| Formula | Case | Theory | Remark | Result |
|---|---|---|---|---|
| elementary step O3* → O2* + O* on EtCp-covered Ir(111) (1.2 EtCp nm⁻²) | 1.61 nm² cell | harmonic transition-state theory on optB88-vdW//rev-vdW-DF2 | the same calculation in rev-vdW-DF2 missed its lab check on clean surfaces' barriers; an adsorbed state may be short-lived; it may split as it lands; no saddle, as the path falls straight to the products | log10(k_f/s⁻¹) at 200 °C 11.8; log10(k_f/s⁻¹) at 300 °C 11.9; log10(k_f/s⁻¹) at 400 °C 12.0 |
| reaction Ru(chd)* → Ru(cyclo[CH2CHCHCHCHCH])* + H* on Ru(10-15) precovered with 13.3 O per nm² | 1.35 nm² cell, chd: 1,3-cyclohexadiene | harmonic transition-state theory on r²SCAN+rVV10//rev-vdW-DF2 | the same calculation in rev-vdW-DF2 missed its lab check on clean surfaces' barriers; the layer rearranges into a higher form than its reference, and a lower one may exist; the barrier may be too high, as the path starts above the reactants' lowest state; the search may have missed a lower arrangement of the layer; the barrier may be too low, as DFT didn't follow the whole path | log10(k_f/s⁻¹) at 200 °C 6.2; log10(k_f/s⁻¹) at 300 °C 7.5; log10(k_f/s⁻¹) at 400 °C 8.4; log10 of the reverse rate constant in s⁻¹ at 300 °C, per site at unit coverages 11.5 |
| the reaction H2O2* → OOH* + H* on Rh(111) precovered with 1.9 (EtCp) per nm² | 1.57 nm² cell | harmonic transition-state theory on RPBE//rev-vdW-DF2 | may be too fast, as any rise to the separated fragments isn't counted; a reactant or product has no intact minimum | log10(k_f/s⁻¹) at 200 °C 6.7; log10(k_f/s⁻¹) at 300 °C 7.8; log10(k_f/s⁻¹) at 400 °C 8.5 |